Computed values

Task: estimate the HSE06 hybrid DFT result for gallium-site manganese complexed with nitrogen-site oxygen in gallium nitride (GaN) (charge 0, spin 5/2, about Cs symmetry, nucleus: N with 3 Ga at 1.90 to 1.92 Å and 1 Mn at 2.05 Å, 2.05 Å from the atom with the most spin, mean of 3 alike).
Answer: principal ¹⁴N hyperfine value (smallest in size) 0.50 MHz, principal ¹⁴N hyperfine value (middle in size) 0.58 MHz, principal ¹⁴N hyperfine value (largest in size) 1.49 MHz and core-polarization part of the isotropic ¹⁴N hyperfine coupling -0.28 MHz

Task: estimate the HSE06 hybrid DFT result for aluminum-site germanium complexed with aluminum-site germanium in aluminum nitride (AlN) (charge +1, spin 1/2, about Cs symmetry, nucleus: N with 2 Ge at 1.82 to 2.20 Å and 2 Al at 1.87 Å, 2.2 Å from the atom with the most spin) (remark: this charge is never the stable one).
Answer: principal ¹⁴N hyperfine value (smallest in size) 108 MHz, principal ¹⁴N hyperfine value (middle in size) 108 MHz, principal ¹⁴N hyperfine value (largest in size) 138 MHz and core-polarization part of the isotropic ¹⁴N hyperfine coupling -8.03 MHz